Simulation summary

Compound, Symmetry, System, experiment, Method, Result
Y-Cu-Zn compound YCu₄Zn₂, I4/mmm, -, -, GGA-PBEsol, lowest optical phonon frequency at Γ (imaginary shown as negative) 102.1 cm-1
Ag₅BrF₄ (100) surface, I4/m, 3.9 Å film, -, WC, conduction band minimum below the vacuum level 4.94 eV
TaW2MoP4, P-6m2, "(11-20) surface, 6.5 Å film", -, r²SCAN+SOC, workfunction 4.53 eV
Cd5S4Te, I-4m2, "(100) surface, 8.5 Å film", "CdS0.8Te0.2 (alloy, wurtzite, P63mc): optical gap 2.0 eV (film, direct allowed transition, optical transmission)", r²SCAN+rVV10, computed energy band gap 1.37 eV